First-principles data

Task: estimate the r²SCAN+rVV10 with HSE06 band edges result for F-43m GaP(110) covered by Cmcm ZrSi2(021) (remark: this method failed a lab check: a barrier's change between two metals on one substrate).
Answer: electron barrier 0.99 eV and hole barrier 1.22 eV

Task: estimate the r²SCAN with hybrid band edges result for the Mg2Y2O5–Ge interface (remark: a learned potential made the glass; this method failed its lab check).
Answer: electron barrier 2.555 eV and hole barrier 2.498 eV

Task: estimate the r²SCAN with HSE06 band edges result for the ZnSe(001)/NiGe interface (remark: this method failed a lab check: a barrier's change between two contacts on one III–V crystal; this method failed a lab check: a barrier's change between two nitrides or other such compounds on Si or Ge).
Answer: electron barrier 1.04 eV and hole barrier 1.25 eV

Q: What does r²SCAN with HSE06 band edges give for AuSn on AlP(001) (remark: this method failed its lab check)?
A: The electron barrier is 0.75 eV and the hole barrier is 1.50 eV.

Q: What does r²SCAN+rVV10 with HSE06 band edges give for P63/mmc GaSe(0001) covered by P63/mmc PtSn(10-10) (remark: this method failed a lab check: a barrier's change between two metals on one substrate)?
A: The electron barrier is 0.60 eV and the hole barrier is 1.20 eV.

Task: estimate the r²SCAN+rVV10 with HSE06 band edges result for ZrNCl monolayer supported on Au(111) (remark: this method failed a lab check: a barrier's change between two contacts, against spectra).
Answer: electron barrier 0.318 eV and hole barrier 2.564 eV

Q: What does r²SCAN with HSE06 band edges give for the GaSb(100)/NbC interface (remark: this method failed a lab check: a barrier's change between two contacts on one III–V crystal; this method failed a lab check: a barrier's change between two nitrides or other such compounds on Si or Ge)?
A: The electron barrier is 0.28 eV and the hole barrier is 0.26 eV.

Task: estimate the r²SCAN+rVV10 with HSE06 band edges result for F-43m BN(110) covered by Fm-3m TiC(100) (remark: this method failed a lab check: a barrier's change between two metals on one substrate).
Answer: electron barrier 2.28 eV and hole barrier 3.51 eV

Task: estimate the r²SCAN with HSE06 band edges result for the CdS(000-1)/Pt2Ga3 interface (remark: this method failed its lab check).
Answer: electron barrier -0.14 eV and hole barrier 2.30 eV

Q: What does r²SCAN with HSE06 band edges give for YAg on 4H-SiC(000-1) (remark: this method failed its lab check)?
A: The electron barrier is 1.63 eV and the hole barrier is 1.51 eV.

Task: estimate the r²SCAN+rVV10 with HSE06 band edges result for Os(0001) on YF3(001) (β-YF3 structure).
Answer: electron barrier 4.61 eV

Task: estimate the r²SCAN with hybrid band edges result for amorphous Si1O0.8N0.8 on In2AsP (remark: a learned potential made the glass; this method failed its lab check).
Answer: electron barrier 3.92 eV and hole barrier 1.765 eV